Calculated properties

Calculations on the (11-20) ZnCdSe2 surface (space group #160) (d_slab = 6.2 Å) with HSE06@PBE yield an electron affinity of 3.70 eV.